Simulation summary

compound & space group & system & functional & surface energy σ [J m-2] \\
\hline
SnSO4 & Pnma & (100) surface, ending in O (out of SO) over S (out of SO) and 2 O & r2SCAN+rVV10 & 0.43 \\
CaMg4Ag (100) surface & #51 & top layer half a layer of Mg, then Mg and CaMgAg & r2SCAN & 0.85 \\
RbCuCl3 (110) surface & #15 & top layer RbCl, then Rb & r2SCAN & 0.13 \\
Bi3AlO6 & Cmc21 & (130) surface, ending in O over Bi & r2SCAN & 0.42 \\
RuGa3 (100) surface & #136 & top layer half a layer of Ga, then RuGa2 & r2SCAN & 1.57 \\
YTa6C3S6 (010) surface & #12 & top layer Ta2CS2, then YTa2CS2 & r2SCAN & 1.64 \\
Th3Si2 (100) surface & #127 & top layer half a layer of Th, then Si & r2SCAN & 1.47 \\
Ba2MgIn7 & P-4m2 & (112) surface, ending in 2 In over Ba2MgIn3 & r2SCAN & 0.57 \\
NiPt3 & P63/mmc & (10-11) surface, ending in NiPt over 2 Pt & r2SCAN & 1.76 \\
Li2AgSn (100) surface & #216 & top layer half a layer of LiAg, then LiSn & r2SCAN & 0.91 \\
LaMg3Rh (010) surface & #11 & top layer half a layer of Mg, then LaMgRh & r2SCAN & 0.87 \\
Zn4V2O9 (001) surface & #4 & top layer 2 O (out of 3 O), then O, V, half a layer of V, O, ZnO, O (out of 3 O) and 2 O & r2SCAN & 0.96 \\
Ni5O8 & C2/m & (100) surface, ending in Ni over 4 O & r2SCAN+U & 0.79 \\
CaCTeO5 (111) surface & #61 & top layer O, then 3 O & r2SCAN & 0.54 \\
BaMnO2Se (131) surface & #63 & top layer MnO, then O & r2SCAN & 0.39 \\
α-AgGaO2 (01-15) surface & #166 & top layer half a layer of Ag, then O & r2SCAN & 1.16 \\
B3 MgSe (110) surface & - & top layer MgSe, then MgSe & r2SCAN+rVV10 & 0.64 \\
CaAuSb (10-11) surface & #194 & top layer half a layer of Ca, then Au & r2SCAN & 0.58 \\
BaVN2 (021) surface & #64 & top layer Ba, then N & r2SCAN & 1.03 \\
C6H6CuN5 (011) surface & #59 & top layer 3 H (out of CuH5), then C, N (out of C2NH), C, C2H (out of C2NH), 2 N, N, half a layer of C, CuH2 (out of CuH5) and C & r2SCAN+rVV10 & 0.19 \\
RhIr3 & I4/mmm & (101) surface, ending in half a plane of Rh over Ir & r2SCAN & 3.11 \\
RbNaO (100) surface & #129 & top layer RbNaO, then RbNaO & r2SCAN & 0.45 \\
Ti2O3 & Immm & (103) surface, ending in TiO over O & r2SCAN+U & 1.12 \\
CaMg2N2 (0001) surface & #164 & top layer Mg, then N & r2SCAN & 0.95 \\
SrMg2P2 & P-3m1 & (10-11) surface, ending in Mg over P & r2SCAN & 0.62 \\
cubic SnWO4 (110) surface & - & top layer SnO, then O & r2SCAN & 0.26 \\
monoclinic AlNbO4 (001) surface & #12 & top layer 2 O, then Al & r2SCAN & 0.89 \\
RbAg3Te2 & C2/m & (010) surface, ending in RbAg3Te2 over RbAg3Te2 & r2SCAN+rVV10 & 0.49 \\
K2NaFeO3 (101) surface & #67 & top layer KFe, then 2 O & r2SCAN+U & 0.67 \\
DyCd3 (001) surface & #63 & top layer DyCd3, then DyCd3 & r2SCAN & 0.92 \\
Rb2S5 (011) surface & #19 & top layer half a layer of S, then Rb2S2 & r2SCAN+rVV10 & 0.26 \\
Y2AlSi2 (121) surface & #71 & top layer Y, then Si & r2SCAN & 1.19 \\